Formula & Symmetry & lab value & Method & Result \\
\hline
O$_{12}$TcY$_{6}$ & R-3, No. 148 & - & DFT (r2SCAN) & net moment 0.05 μB/atom \\
aluminum oxide & P2$_{1}$/c, No. 14 & Al2O3 (phase not stated): band gap = 8.85 eV (perpendicular orientation) & r2SCAN + SOC & r2SCAN gap with the coupling 5.18 eV \\